First-principles data

[r2SCAN+rVV10] neptunium palladium antimonide (NpPd2Sb) (#194): density = 11.44 g/cm³, energy above competing phases = 48 meV/atom, cohesive energy = 4.88 eV/atom, states at Fermi level = 0.50 per eV per atom
[GGA-PBEsol] intermetallic Co2PdZn2 (#139): density = 9.65 g/cm³, energy above competing phases = 62 meV/atom, states at Fermi level = 0.72 per eV per atom
[r²SCAN] Mn2FePt (P4/mmm): density = 11.00 g/cm³, energy above competing phases = 88 meV/atom, cohesive energy = 4.54 eV/atom, states at Fermi level = 0.44 per eV per atom
[r²SCAN] intermetallic NbIn5Al (#123): density = 6.89 g/cm³, energy above competing phases = 367 meV/atom, cohesive energy = 2.91 eV/atom, states at Fermi level = 0.45 per eV per atom
[r2SCAN+rVV10] silver zinc cobalt sulfide (Ag2ZnCoS3) (#6): density = 5.90 g/cm³, energy above competing phases = 73 meV/atom, cohesive energy = 3.62 eV/atom, states at Fermi level = 0.04 per eV per atom
[r²SCAN] MnGeSi2N5 (#11): density = 4.18 g/cm³, energy above competing phases = 43 meV/atom, cohesive energy = 5.29 eV/atom
[r2SCAN+rVV10] cobalt titanium tungsten sulfide (CoTiW2S6) (#63): density = 6.78 g/cm³, cohesive energy = 5.47 eV/atom, states at Fermi level = 0.156 per eV per atom
[r2SCAN+U] YTi3O6 (Ia-3): density = 4.57 g/cm³, energy above competing phases = 74 meV/atom
[r²SCAN] calcium silver silicide (Ca3Ag4Si3) (#123): density = 4.78 g/cm³, energy above competing phases = 264 meV/atom, cohesive energy = 3.31 eV/atom, states at Fermi level = 0.35 per eV per atom
[r²SCAN] rubidium nickel selenide (Rb2NiSe3) (#11): density = 4.31 g/cm³, energy above competing phases = 2 meV/atom, cohesive energy = 3.18 eV/atom
[r2SCAN+rVV10] Si3BN5 (#148): density = 3.04 g/cm³, energy above competing phases = 39 meV/atom, cohesive energy = 6.29 eV/atom
[r²SCAN] ZrB8 (I4/mmm): density = 3.33 g/cm³, energy above competing phases = 299 meV/atom, cohesive energy = 6.19 eV/atom, states at Fermi level = 0.19 per eV per atom
[r²SCAN] gadolinium zirconium oxide (Gd2ZrO5) (#63): density = 6.23 g/cm³, energy above competing phases = 54 meV/atom, cohesive energy = 7.20 eV/atom
[r²SCAN] MgSiO3 (R32): density = 3.86 g/cm³, energy above competing phases = 216 meV/atom, cohesive energy = 5.83 eV/atom; vs experimental value: MgSiO3 (enstatite, Pbca): density 3190 kg/m³, or 3.19 g/cm³
[r2SCAN+rVV10] tantalum tin arsenide (Ta4SnAs5) (#166): density = 10.81 g/cm³, energy above competing phases = 206 meV/atom, cohesive energy = 5.57 eV/atom, states at Fermi level = 0.32 per eV per atom
[r2SCAN+rVV10] titanium gold antimonide (Ti3AuSb5) (#62): density = 8.35 g/cm³, energy above competing phases = 57 meV/atom, cohesive energy = 4.02 eV/atom, states at Fermi level = 0.58 per eV per atom
[r²SCAN] Zn2WO5 (I41/amd): density = 6.13 g/cm³, energy above competing phases = 193 meV/atom, cohesive energy = 4.96 eV/atom
[optB86b-vdW] 1T-TiTe2 (P-3m1): density = 6.34 g/cm³, energy above competing phases = -28 meV/atom, states at Fermi level = 0.50 per eV per atom; vs experimental value: density 6.34 g/cm³ (hexagonal)
[r2SCAN+U] MnAuF3 (P1): density = 7.48 g/cm³, energy above competing phases = 40 meV/atom, states at Fermi level = 0.09 per eV per atom
[r²SCAN] TlCu3Ti2Se5 (Cmcm): density = 6.63 g/cm³, energy above competing phases = 115 meV/atom, cohesive energy = 3.97 eV/atom
[r²SCAN] Sc7N (Cmc21): density = 3.15 g/cm³, energy above competing phases = 49 meV/atom, cohesive energy = 4.62 eV/atom, states at Fermi level = 0.55 per eV per atom
[r2SCAN+rVV10] LaAlSiS5 (C2/c): density = 3.49 g/cm³, cohesive energy = 4.99 eV/atom
[r²SCAN] strontium copper oxide (SrCuO) (#63): density = 6.02 g/cm³, energy above competing phases = 28 meV/atom, cohesive energy = 4.80 eV/atom, states at Fermi level = 0.10 per eV per atom
[r2SCAN+rVV10] Sn3NbTe5 (P3): density = 6.35 g/cm³, energy above competing phases = 42 meV/atom, cohesive energy = 3.63 eV/atom, states at Fermi level = 0.27 per eV per atom